Simulation summary

the reaction Mo(PhEt)2* → Mo(cyclo[C(CHCH3)CHCHCHCHCH])(PhEt)* + H* on Mo(110) precovered with 0.6 PhEt per nm², 1.75 nm² cell, PhEt: ethylbenzene
functional: r2SCAN+rVV10//rev-vdW-DF2
remark: the same calculation in rev-vdW-DF2 missed its lab check on clean surfaces' barriers; any barrier to entering the layer is left out
apparent activation energy relative to the gas-phase reactant: -1.99 eV

reaction Ru(acac)2(CO)2* → Ru(acac)(CO)2* + acac* on Ru(10-15), acac: acetylacetonate
functional: RPBE//rev-vdW-DF2
remark: DFT didn't follow the whole path
apparent activation energy relative to the gas-phase reactant: 0.25 eV

the reaction BH3* → BH2* + H* on Rh(111) precovered with 7.0 Cl per nm², 1.01 nm² cell
functional: optB88-vdW//rev-vdW-DF2
remark: the same calculation in rev-vdW-DF2 missed its lab check on clean surfaces' barriers; any barrier to entering the layer is left out
apparent activation energy relative to the gas-phase reactant: -1.26 eV

the reaction Ru(EtCp)2* → Ru(EtCp)* + (EtCp)* on Ru/Si-terminated CsCl-type RuSi(110)
functional: RPBE//rev-vdW-DF2
remark: the saddle is mainly another motion than the bond's breaking
apparent activation energy relative to the gas-phase reactant: 3.11 eV

reaction cyclo[CH(SiI3)CHCHCHCH]* → (Cp)* + SiI3* on Sc/Si-terminated ScSi(010) (axes c < a < b)
functional: rev-vdW-DF2
remark: this method missed its lab check; it probably has a faster way to split; only an estimate, as no saddle converged; a reactant or product has no intact minimum
apparent activation energy relative to the gas-phase reactant: -1.48 eV

breakdown of Co(CH₂CHCH₂)(CO)₃ already adsorbed on Al/Co-terminated CoAl(110) into Co(CO)₃* and CH₂CHCH₂*
functional: RPBE//rev-vdW-DF2
remark: the program warned about an electronic state
apparent activation energy relative to the gas-phase reactant: 1.19 eV

reaction AlH3(N(CH3)3)* → AlH3* + N(CH3)3* on Al-terminated θ-CuAl2(001) precovered with 21.9 Cu per nm², 1.46 nm² cell
functional: r2SCAN+rVV10//rev-vdW-DF2
remark: the same calculation in rev-vdW-DF2 missed its lab check on clean surfaces' barriers; the layer has a lower arrangement that the search missed; the barrier may be far too high, as the path may not begin at the reactant's lowest pose; the surface itself rearranges; counts from the reactant's rearranged layer; the top may be too high, as its layer is in a higher form than the reactant's; the layer is metastable
apparent activation energy relative to the gas-phase reactant: -2.28 eV
E_TS(covered) − E_TS(clean), both relative to the gas phase: -1.25 eV

the reaction CoH(PF3)4* → CoH(PF3)3* + PF3* on Si-terminated CoSi2(111)
functional: RPBE//rev-vdW-DF2
apparent activation energy relative to the gas-phase reactant: 2.07 eV